First-principles data

Ni$_2$HfSi$_2$ (I4/mmm, no. 139), single-crystalline, specularity parameter p = 0, average over crystal orientations / PBEsol + a Boltzmann size-effect model (remark: not checked against measurements; its bulk resistivity comes from a calculation that missed its lab check) / thin-film resistivity at 295 K (5 nm thick): 22.9 μΩ cm / thin-film resistivity at 295 K (10 nm thick): 17.9 μΩ cm / thin-film resistivity at 295 K (20 nm thick): 15.3 μΩ cm / thin-film resistivity at 295 K (50 nm thick): 13.7 μΩ cm
C40 VSi2 (P6222), (0001) top surface, current in that plane and perpendicular to [11-20], single crystal with fully diffuse surfaces / r2SCAN + a Boltzmann size-effect model (remark: not checked against measurements; its bulk resistivity comes from a calculation that missed its lab check) / thin-film resistivity at 295 K (5 nm thick): 83.0 μΩ cm / thin-film resistivity at 295 K (10 nm thick): 76.6 μΩ cm / thin-film resistivity at 295 K (20 nm thick): 73.1 μΩ cm
Nb2AlC MAX phase (P63/mmc), averaged over orientations, single crystal with fully diffuse surfaces / r2SCAN + a Boltzmann size-effect model (remark: not checked against measurements; its bulk resistivity comes from a calculation that missed its lab check) / thin-film resistivity at 295 K (5 nm thick): 50.3 μΩ cm / thin-film resistivity at 295 K (10 nm thick): 39.0 μΩ cm / thin-film resistivity at 295 K (20 nm thick): 33.1 μΩ cm / thin-film resistivity at 295 K (50 nm thick): 29.6 μΩ cm
Cu3Au-type Ir$_3$Ta, single-crystalline, (001) top surface, in-plane current with I ⟂ [100], specularity parameter p = 0 at all surfaces / r2SCAN + a Boltzmann size-effect model (remark: not checked against measurements; its bulk resistivity comes from a calculation that missed its lab check) / thin-film resistivity at 295 K (5 nm thick): 21.1 μΩ cm / thin-film resistivity at 295 K (10 nm thick): 14.9 μΩ cm / thin-film resistivity at 295 K (20 nm thick): 11.4 μΩ cm
CsCl-type PdLu (Pm$\bar{3}$m, no. 221), (110)-oriented single crystal, current direction [001], completely diffuse boundary scattering at the surfaces / r2SCAN + a Boltzmann size-effect model (remark: not checked against measurements; its bulk resistivity comes from a calculation that missed its lab check) / thin-film resistivity at 295 K (5 nm thick): 13.2 μΩ cm / thin-film resistivity at 295 K (10 nm thick): 10.6 μΩ cm / thin-film resistivity at 295 K (20 nm thick): 9.16 μΩ cm
PdY (Cmcm, no. 63), single-crystalline, (010) top surface, in-plane current with I ⟂ [100], specularity parameter p = 0 at all surfaces / r2SCAN + a Boltzmann size-effect model (remark: not checked against measurements; its bulk resistivity comes from a calculation that missed its lab check) / thin-film resistivity at 295 K (5 nm thick): 17.9 μΩ cm / thin-film resistivity at 295 K (10 nm thick): 14.6 μΩ cm / thin-film resistivity at 295 K (20 nm thick): 12.6 μΩ cm
V$_2$B$_3$ (Cmcm, no. 63), (011)-oriented single crystal, current direction [100], completely diffuse boundary scattering at the surfaces / r2SCAN + a Boltzmann size-effect model (remark: not checked against measurements; its bulk resistivity comes from a calculation that missed its lab check) / thin-film resistivity at 295 K (5 nm thick): 26.7 μΩ cm / thin-film resistivity at 295 K (10 nm thick): 19.8 μΩ cm / thin-film resistivity at 295 K (20 nm thick): 16.1 μΩ cm
Rh$_2$YSi$_2$ (I4/mmm, no. 139), single-crystalline, specularity parameter p = 0, average over crystal orientations / RPBE + a Boltzmann size-effect model (remark: not checked against measurements; its bulk resistivity comes from a calculation that missed its lab check) / thin-film resistivity at 295 K (5 nm thick): 40.1 μΩ cm / thin-film resistivity at 295 K (10 nm thick): 31.5 μΩ cm / thin-film resistivity at 295 K (20 nm thick): 26.9 μΩ cm / thin-film resistivity at 295 K (50 nm thick): 24.2 μΩ cm
ThCr2Si2-type Ir$_2$YSi$_2$, single-crystalline, (001) top surface, in-plane current with I ⟂ [100], specularity parameter p = 0 at all surfaces / r2SCAN + a Boltzmann size-effect model (remark: not checked against measurements; its bulk resistivity comes from a calculation that missed its lab check) / thin-film resistivity at 295 K (5 nm thick): 49.3 μΩ cm / thin-film resistivity at 295 K (10 nm thick): 37.7 μΩ cm / thin-film resistivity at 295 K (20 nm thick): 31.2 μΩ cm
fluorite-type In$_2$Au, single-crystalline, (111) top surface, in-plane current with I ⟂ [10$\bar{1}$], specularity parameter p = 0 at all surfaces / r2SCAN + a Boltzmann size-effect model (remark: not checked against measurements; its bulk resistivity comes from a calculation that missed its lab check) / thin-film resistivity at 295 K (5 nm thick): 19.8 μΩ cm / thin-film resistivity at 295 K (10 nm thick): 13.8 μΩ cm / thin-film resistivity at 295 K (20 nm thick): 10.6 μΩ cm
breithauptite (nickel monoantimonide), (0001)-oriented single crystal, current direction [11$\bar{2}$0], completely diffuse boundary scattering at the surfaces / r2SCAN + a Boltzmann size-effect model (remark: not checked against measurements; its bulk resistivity comes from a calculation that missed its lab check) / thin-film resistivity at 295 K (5 nm thick): 22.2 μΩ cm / thin-film resistivity at 295 K (10 nm thick): 15.0 μΩ cm / thin-film resistivity at 295 K (20 nm thick): 11.2 μΩ cm
Re$_3$N (P$\bar{6}$m2, no. 187), single-crystalline, (0001) top surface, in-plane current with I ⟂ [11$\bar{2}$0], specularity parameter p = 0 at all surfaces / r2SCAN + a Boltzmann size-effect model (remark: not checked against measurements; its bulk resistivity comes from a calculation that missed its lab check) / thin-film resistivity at 295 K (5 nm thick): 21.9 μΩ cm / thin-film resistivity at 295 K (10 nm thick): 19.4 μΩ cm / thin-film resistivity at 295 K (20 nm thick): 18.0 μΩ cm